Computed values

## O-covered Ir(111) (0.25 ML, fcc sites, 2×2), C atom (in C2H5; bonded to 2 H and C, and to O of the surface) of reacted GaEt3 (split into C2H5Ga (on Ir and O), C2H5 (on O) and C2H5 (on Ir)), coverage 0.98 × 10¹⁴ cm⁻²
RPBE ΔSCF on r2SCAN+rVV10 geometries results
remark: not checked against measurements; other products may be lower
core-level C 1s binding-energy shift (relative to C bonded to 2 H, C and Ga in gaseous GaEt3, after adding the adsorbate-free surface's work function): 1.41 eV

## Ru(0001) with one hcp-bound O atom per four top-layer Ru atoms (2×2 periodicity), C atom (in CH3; bonded to 3 H, and to 3 Ru of the surface) of reacted AlHMe2 (split into CH4Al (on O and Ru) and CH3 (on Ru)), coverage 0.99 × 10¹⁴ cm⁻²
r2SCAN ΔSCF on r2SCAN+rVV10 geometries results
remark: not checked against measurements; other products may be lower
core-level C 1s binding-energy shift (relative to C bonded to 3 H and Al in gaseous AlHMe2, after adding the adsorbate-free surface's work function): -0.57 eV
initial-state part of the C 1s shift (relative to C bonded to 3 H and Al in gaseous AlHMe2, after adding the adsorbate-free surface's work function): 2.78 eV
final-state (screening) part of the C 1s shift (relative to C bonded to 3 H and Al in gaseous AlHMe2, after adding the adsorbate-free surface's work function): -3.35 eV

## bare monoclinic ZrO2(-111), C atom (in C2H3O2; bonded to 2 O and C) of reacted acetic acid (split into C2H3O2 (on Zr) and H (on O)), coverage 0.75 per nm²
PBEsol ΔSCF on r2SCAN+rVV10 geometries results
remark: not checked against measurements; other products may be lower; less sure, as electrons probably drifted into a level that the hole pulls down
ΔBE(C 1s) vs. C bonded to 2 O and C in AcOH(g): -1.42 eV

## α-cristobalite SiO₂(101) slab with single (Q3) silanols at a coverage of 4.9 nm⁻², C atom (in C3H9OSi; bonded to 3 H and Si; one of 2 alike) of the adsorbed product of the step O-SiMe3* + H2O2 → O-SiMe2(OMe)* + H2O (earlier: SiMe3(NMe2) binds at O-H and loses NMe2 as HNMe2), coverage 0.61 × 10¹⁴ cm⁻²
HSE06 ΔSCF on r2SCAN+rVV10 geometries results
remark: not checked against measurements; the product may have lower forms
C 1s core-level shift (CLS) from the C site with 3 H and one Si as nearest neighbors in an isolated DMATMS molecule: 0.19 eV